First-principles data

At the r2SCAN+rVV10 level, (001)-oriented tetragonal P4mm BaTiO3 sandwiched between SrO-terminated SrRuO3(001) (bottom) and Ir(001) (top), with the electrodes shorted (17 cation planes thick, ending in TiO2, cubic perovskite SrRuO3 and fcc Ir strained to fit the film, abrupt single-domain model) (remark: not checked against measurements) shows a lower principal strain of the bottom electrode to fit the film (positive if tensile) of 1.2 %, a higher principal strain of the bottom electrode to fit the film (positive if tensile) of 1.2 %, a lower principal strain of the top electrode to fit the film (positive if tensile) of 3.1 % and a higher principal strain of the top electrode to fit the film (positive if tensile) of 3.1 %.